Calculated properties

At the r2SCAN level, chalcopyrite copper indium selenide (I-42d, no. 122) shows a lowest Γ-point phonon frequency excluding acoustic modes (imaginary reported as negative) of 57.93 1/cm, an average lattice thermal conductivity at 300 K of 7.424 W/(m·K), a lattice thermal conductivity perpendicular to the c axis at 300 K of 7.467 W/(m·K) and an average lattice thermal conductivity of the isotopically pure crystal at 300 K of 7.464 W/(m·K). Measurements on CuInSe2 (I-42d) find a thermal conductivity of 3.7 W/(m K) (chalcopyrite, 300 K) and a thermal conductivity of 0.086 W/(cm K) (chalcopyrite).
According to r2SCAN, vanadium diphosphide (VP<sub>2</sub>) (C2/m, no. 12) (+1.6% strain along [001], no Poisson relaxation) has a lowest Γ-point phonon frequency excluding acoustic modes (imaginary reported as negative) of 221.8 1/cm.
At the r2SCAN level, YAu (Cmcm, no. 63) shows a lowest Γ-point phonon frequency excluding acoustic modes (imaginary reported as negative) of 70.26 1/cm.
At the Stillinger-Weber (force field) level, CdZn3TeSe3 (Pm) shows a lowest Γ-point phonon frequency excluding acoustic modes (imaginary reported as negative) of 73.44 1/cm.
At the PBEsol level, RuCuGa2 (Fm-3m) shows a lowest Γ-point phonon frequency excluding acoustic modes (imaginary reported as negative) of 129.0 1/cm.
At the PBEsol level, Ag<sub>2</sub>CdGeSeTe<sub>3</sub> (Cm, no. 8) (+2% strain along [100], no Poisson relaxation) shows a lowest Γ-point phonon frequency excluding acoustic modes (imaginary reported as negative) of 29.22 1/cm.
According to HSE06, cadmium carbodiimide (CdCN<sub>2</sub>) (R-3m, no. 166) ([11-20]–[1-100] shear strain: +2.4%) has a lowest Γ-point phonon frequency excluding acoustic modes (imaginary reported as negative) of 170.2 1/cm.
At the r2SCAN level, HfSnO<sub>4</sub> (P2<sub>1</sub>/c, no. 14) shows a lowest Γ-point phonon frequency excluding acoustic modes (imaginary reported as negative) of 90.81 1/cm.
According to PET-OMAD-S (machine-learned potential), Hf<sub>3</sub>InN (Pmmm, no. 47) has a lowest Γ-point phonon frequency excluding acoustic modes (imaginary reported as negative) of 86.83 1/cm.
At the PET-OMAD-S+D3(BJ) (machine-learned potential) level, N2O (Pnma) shows a lowest Γ-point phonon frequency excluding acoustic modes (imaginary reported as negative) of -75.73 1/cm.
At the PBEsol level, Ba<sub>2</sub>Ga<sub>3</sub>Si (P6/mmm, no. 191) (-3% (11-20) biaxial strain) shows a lowest Γ-point phonon frequency excluding acoustic modes (imaginary reported as negative) of 61.43 1/cm.
At the PBEsol level, InGaPAs (R3m, no. 160) (ε<sub>biax</sub> = -4.5% in the (0001) plane, all other strains zero) shows a lowest Γ-point phonon frequency excluding acoustic modes (imaginary reported as negative) of 33.82 1/cm.
According to PET-OMat-S+D3(BJ) (machine-learned potential), MgVPO<sub>2</sub>F<sub>8</sub> (Cm, no. 8) has a lowest Γ-point phonon frequency excluding acoustic modes (imaginary reported as negative) of 40.06 1/cm.
At the PET-OMAD-S (machine-learned potential) level, ordered In<sub>2</sub>S<sub>0.5</sub>Se<sub>0.5</sub> (C2/m, no. 12) shows a lowest Γ-point phonon frequency excluding acoustic modes (imaginary reported as negative) of 32.49 1/cm.
At the MACE-MPA-0+D3(BJ) (machine-learned potential) level, ZrTeHBr (R3m, no. 160) shows a lowest Γ-point phonon frequency excluding acoustic modes (imaginary reported as negative) of 101.4 1/cm.
According to PET-OMat-S (machine-learned potential), Mg<sub>2</sub>CoAl<sub>3</sub> (P6<sub>3</sub>/mmc, no. 194) has a lowest Γ-point phonon frequency excluding acoustic modes (imaginary reported as negative) of 121.2 1/cm.